[RPBE on r²SCAN geometries] Sn-for-Zr substitution in amorphous ZrB₂, arithmetic mean over sites (remark: not checked against measurements; a learned potential made the glass; some hops end in hardly any well; some hops differ from the host atom's; sites were chosen for an easy hop of the host's atom): vacancy-hop activation energy relative to Zr self-diffusion (migration barrier difference minus binding energy) = -1.05 eV
[PBEsol on r²SCAN geometries] Pt-for-Zr substitution in amorphous ZrB₂, arithmetic mean over sites (remark: not checked against measurements; a learned potential made the glass; some hops differ from the host atom's; some hops end in hardly any well; sites were chosen for an easy hop of the host's atom): vacancy-hop activation energy relative to Zr self-diffusion (migration barrier difference minus binding energy) = -0.61 eV
[PBEsol on r²SCAN geometries] Be-for-Zr substitution in amorphous Ru₅₀Zr₅₀, arithmetic mean over sites (remark: the same calculation in r2SCAN missed its lab check; a learned potential made the glass; only 1 site gave a value; sites were chosen for an easy hop of the host's atom): vacancy-hop activation energy relative to Zr self-diffusion (migration barrier difference minus binding energy) = 0.02 eV